| crystal | symmetry | functional | shear modulus G [GPa] | E [GPa] |
|---|---|---|---|---|
| Ba<sub>2</sub>PbAs<sub>2</sub>O<sub>8</sub> | R-3m | GGA-PBEsol | 35 | 91 |